Simulation summary

| Formula | Symmetry | System | Theory | Remark | Result |
|---|---|---|---|---|---|
| MgRuCoSi | F-43m, no. 216 | - | WC | - | average DOS within approximately ±0.4 eV of the Fermi level 0.668 states/eV per atom |
| YRu6As4 | P-6m2, no. 187 | As-site Ge (9-fold site), on 1 of 12 sublattice sites | r2SCAN | - | substitutional energy 0.3 eV |
| V3Mo4 | R-3 | - | MS1 | - | average DOS within approximately ±0.4 eV of the Fermi level 0.722 states/eV per atom |
| Cd2Mg3HgZn2S8 | C2, no. 5 | - | PET-OMAD-S (machine-learned potential) | - | polycrystalline shear wave velocity 2.207 km/s; Debye temperature derived from elastic moduli 261.9 K |
| Y2Pt2In(1 0 0) surface | P4/mbm, no. 127 | slab thickness = 3.8 Å | r2SCAN | - | avg. NN distance rNN 2.654 angstrom; slab thickness d between the centres of the outermost atoms 2.872 angstrom; minimum atomic pair distance r_min 2.611 angstrom |
| H-type La2Si2O7 | P-1 | neutral Si vacancy (site 1 of 4), 44-atom cell | r2SCAN | - | total magnetic moment per cell 2 Bohr magnetons; largest local spin magnetic moment μ_spin 0.662 Bohr magnetons |
| Rb2HfCl6(0001) surface | R-3, no. 148 | slab thickness = 11.6 Å | WC | - | calculated minimum vertical band gap 4.115 eV |
| SrCo2Ga2(1 0 0) surface | I4/mmm, no. 139 | slab thickness = 6.2 Å | r2SCAN | - | electron work function 3.5 eV |
| NbMo4(1 0 0) surface | I4/m, no. 87 | slab thickness = 10.6 Å | r2SCAN+rVV10 | - | electron work function 4.3 eV |
| Pd3AgCu2 | P4/mmm, no. 123 | neutral H interstitial defect, 24-atom simulation cell | PBEsol | - | average DOS within approximately ±0.4 eV of the Fermi level 0.894 states/eV per atom |
| ScZn2 | P63/mmc | (10-10) surface, 13.5 Å film | PBEsol | - | electron work function 3.5 eV |
| Pb3CdSSe3 | P1 | Ga substituting for Cd, 1 in 4 | PET-OMat-S (machine-learned potential) | - | substitutional energy 0.3 eV |
| YScCu2O2Se2 | P4mm | neutral Se vacancy (site 1 of 2), 32-atom cell | RS-DDH | - | calculated largest Eg near the Fermi energy 1.623 eV; calculated HOMO-LUMO gap 1.623 eV |
| Ag14InSn | P4/mmm | neutral In-on-Ag antisite (site 2 of 5), 32-atom cell | HSEsol | - | average DOS within approximately ±0.4 eV of the Fermi level 0.260 states/eV per atom |
| PbHg4Se5 | Imm2 | (100) surface, 4.4 Å film | HISS | - | CBM depth below vacuum 3.7 eV |
| PuCoC2 | Amm2, no. 38 | - | HSEsol | - | calculated energy band gap 0.0 eV |
| TlGeSbBr6 | P312, no. 149 | - | r2SCAN | - | cell length a 7.218 angstrom; cell length c 7.256 angstrom |
| LaPtSi2 | C2/c, no. 15 | Si-site Ni (3-fold site), on 1 of 16 sublattice sites | HSE06 | doubtful: it includes the strain energy of another functional's geometry | substitutional energy 0.8 eV |
| HfRuGe | Cc | - | BEEF-vdW | - | average DOS within approximately ±0.4 eV of the Fermi level 0.387 states/eV per atom |
| Hf3MoC4 | P-1, no. 2 | C-site N (next to 5 Hf and 1 Mo), on 1 of 16 sublattice sites | r2SCAN+SOC | - | average DOS within approximately ±0.4 eV of the Fermi level 0.310 states/eV per atom |
| La2SnSe5 | - | (100) slab, roughly 12 angstroms thick, using the ordered phase's crystallographic axes, outermost selenium atoms replaced by sulfur | r2SCAN | doubtful | electron work function 5.3 eV |
| Rh4NiZn | - | (100) slab, thickness ≈ 13 Å, indices referred to the ordered cell | HSE06 | - | calculated energy band gap 0.0 eV |
| calcite-type FeBO3 | R-3c, no. 167 | Fe-site Zn, on 1 of 8 sublattice sites | r2SCAN | - | cell length a 4.620 angstrom; cell length c 14.50 angstrom; avg. dopant–NN distance (6 neighbors) 2.093 angstrom; relative variation of the volume per atom -0.040 % |
| wurtzite-stannite Cu2ZnSnS4 | - | Zn-site Hg, on 1 of 4 sublattice sites | r2SCAN+D3(BJ)+SOC | - | calculated largest Eg near the Fermi energy 0.297 eV; calculated HOMO-LUMO gap 0.297 eV |
| MoNiSi(1 0 0) surface | Pnma, no. 62 | slab thickness = 6.0 Å | SOGGA | - | average DOS within approximately ±0.2 eV of the Fermi level 0.608 states/eV per atom |
| Hf2ZrTiN2 | Amm2 | (010) surface, 7.5 Å film | r2SCAN+SOC | - | electron work function 3.6 eV |
| La2SeF2Cl2 | R-3m, no. 166 | 2D form, 2-layer stack | r2SCAN+D3(BJ) | - | conduction-band effective mass 0.81 m_e |
| mullite-type Bi2Al4O9 | - | Al-site Cd (6-fold site), on 1 of 8 sublattice sites | SevenNet-l3i5 (machine-learned potential) | - | substitutional energy 7.0 eV |
| SrAuIn2Ge | I4mm | Y substituting for Sr, 1 in 5 | PBEsol | - | average DOS within approximately ±0.4 eV of the Fermi level 0.332 states/eV per atom |
| Ca2AuCu | P4/mmm, no. 123 | neutral vacant Ca site, 32-atom simulation cell | r2SCAN | - | avg. 1NN radial relaxation around the defect (+ outward, − inward) 0.185 angstrom; maximum change in position of a host atom 0.219 angstrom |
| rhombohedral Bi | - | substitutional Sb dopant, on 1 of 32 sublattice sites | PBEsol | - | substitutional energy 0.0 eV |
| ε-TiO | - | Ti-site Ag (3-fold site), on 1 of 18 sublattice sites | PBEsol | - | substitutional energy 4.9 eV |